Computed values

r²SCAN+U on a learned potential's paths gives oxygen vacancy (v_O) diffusion in 2H-BaNiO3 (ion charge: -2, path: the easiest) a migration barrier of 1.41 eV.
HSE06 predicts that Al migration by the vacancy mechanism in SiC (P63mc) (4H, on Si's site, paired with a vacancy of Si, charge -2, unpaired electrons: 3) (remark: The lowest form has the vacancy as far from the guest as the definition allows, so they may repel, and be kept together only by the definition; If the spin changes on the way, to 1 unpaired electrons, the barrier in r2SCAN could be as low as 3.64 eV; If the spin changes on the way, to 1 unpaired electrons, the barrier in HSE06 could be as low as 3.69 eV) has a migration barrier (within the (0 0 1) plane) of 3.80 eV and a top of the highest hop in which the guest moves of 2.77 eV.
HSE06 gives $\mathrm{La_{i}}$ migration in zincblende CdTe (F-43m, no. 216) (q = +3) a migration barrier (in all three dimensions) of 0.65 eV.